Simulation summary

GaN, Fe replacing Ga neighboring Ca replacing Ga (FeGa–CaGa), charge -1, spin 5/2, about Cs symmetry, nucleus: Ga with 4 N at 1.95 to 1.96 Å, 3.16 Å from the atom with the most spin
functional: DFT-HSE06
remark: the isotropic part lacks core polarization
principal ⁶⁹Ga hyperfine value (smallest in size): 4.78 MHz
principal ⁶⁹Ga hyperfine value (middle in size): 5.56 MHz
principal ⁶⁹Ga hyperfine value (largest in size): 7.65 MHz

β-Ga₂O₃, Ca replacing Ga neighboring Al replacing Ga (CaGa–AlGa), charge 0, spin 1/2, on the Ga site with 6 O at a mean 2.00 Å and the Ga site with 6 O at a mean 2.00 Å, about C1 symmetry, nucleus: Ga with 4 O at 1.81 to 1.92 Å, 1.92 Å from the atom with the most spin
functional: DFT-HSE06
remark: the isotropic part lacks core polarization
principal ⁶⁹Ga hyperfine value (smallest in size): -66.1 MHz
principal ⁶⁹Ga hyperfine value (middle in size): -70.5 MHz
principal ⁶⁹Ga hyperfine value (largest in size): -73.2 MHz